We ran optB88-vdW on Sc3InN4 in I4/mmm and found that its calculated Eg (direct) is 0.746 eV.

When BaSrLa4Ca2O10 in I422 is calculated with DFT (PBEsol), the calculated Eg (direct) is 2.981 eV.

When NaLuAs2O6 in R3, #146 is calculated with hybrid DFT (HSE06), the calculated Eg (direct) is 2.436 eV.

We ran HSE06+D3(BJ) on ordered InSe0.75S0.25 in R3m, #160 (pressurized to 1 GPa) and found that its calculated Eg (direct) is 1.278 eV.